Simulation summary

| crystal | symmetry | system | theory | remark | E_surf [J/m^2] |
|---|---|---|---|---|---|
| (010)-oriented orthorhombic Zn₃Se₂S surface | #36 | - | r2SCAN+rVV10 | - | 0.55 |
| Ag16AuTa15O48 | R-3 | (01-12) surface | r²SCAN | may be polar | 1.07 |
| (100)-oriented tetragonal CoTiTaO₆ surface | #102 | spin-unpolarized | r2SCAN+U | - | 1.40 |
| (210)-oriented cubic Ac₃BiO surface | #221 | - | r2SCAN+rVV10 | perhaps lowered by a distortion | 0.68 |
| (111)-oriented orthorhombic BeMo₂O₄ surface | #62 | - | r2SCAN+U | - | 1.81 |
| LaMgCu | P-62m | (11-20) surface | r²SCAN | - | 0.94 |
| (110)-oriented orthorhombic RbReO₄ surface | #62 | - | r2SCAN+rVV10 | - | 0.26 |
| (0001)-oriented hexagonal PdXe₃₅ surface | #187 | - | r2SCAN+rVV10 | perhaps lowered by a distortion | 0.03 |
| P2Te3O14 | R-3m | (0001) surface | r2SCAN+D4 | - | 0.18 |
| Li3Nb2WO6 | P-1 | (1-11) surface | r²SCAN | may be polar | 1.84 |
| (110)-oriented orthorhombic Na₂Ca₉Sn₃O₄ surface | #65 | - | r2SCAN+rVV10 | - | 1.02 |
| (110)-oriented tetragonal CuV₂O₆ surface | #122 | - | r²SCAN | - | 0.42 |
| (01-12)-oriented rhombohedral HfTi₂VO₆ surface | #146 | - | r²SCAN | - | 1.40 |
| Hf5NbC5 | C2/m | (101) surface | r²SCAN | - | 1.84 |
| V2CuGa4 | P4/mbm | (110) surface | r²SCAN | - | 1.59 |
| (10-14)-oriented rhombohedral Ca₃SiO surface | #166 | - | r²SCAN | may be polar | 0.97 |
| (111)-oriented tetragonal SrNdAlGeO₆ surface | #84 | - | r²SCAN | - | 1.58 |
| (120)-oriented monoclinic BeV₂O₄ surface | #14 | - | r2SCAN+U | - | 1.70 |
| Fe2Co | P4/mmm | (102) surface | r²SCAN | - | 2.80 |
| (15-1)-oriented triclinic Ga₄Sn₃Ta₃S₂₀ surface | #1 | - | r²SCAN | perhaps lowered by a distortion | 0.13 |
| BaW24Al4Ge2B24 | P-42m | (001) surface, another cut | r²SCAN | - | 0.86 |
| (010)-oriented monoclinic Fr₂Sc₄O₇ surface | #14 | - | r2SCAN+rVV10 | - | 0.39 |
| (021)-oriented gamma-ZrNiH₃ surface | - | spin-unpolarized | r²SCAN | - | 1.36 |
| LuZr2Pt3Sn2Bi | Imm2 | (051) surface | r²SCAN | may be polar | 1.61 |
| (121)-oriented beta-P₄S₃I₂ surface | - | - | r2SCAN+rVV10 | - | 0.17 |
| (001)-oriented orthorhombic AlGeTaO₆ surface | #60 | - | r²SCAN | - | 1.27 |
| (331)-oriented cubic ZrTaOs₂ surface | #225 | - | r²SCAN | - | 2.25 |
| (211)-oriented cubic Co₂AlSi₃ surface | #224 | spin-unpolarized | r²SCAN | - | 2.02 |
| (100)-oriented monoclinic CaAg₅BeAl₅Te₁₂ surface | #5 | - | r²SCAN | perhaps lowered by a distortion | 0.38 |
| (100)-oriented cubic Sc₄Si₃ surface | #220 | - | r²SCAN | - | 1.46 |
| (11-1)-oriented monoclinic La₂AlIrO₆ surface | #14 | - | GGA-PBEsol | may be polar | 1.61 |
| NiPd2 | P-3m1 | (0001) surface | r²SCAN | - | 1.25 |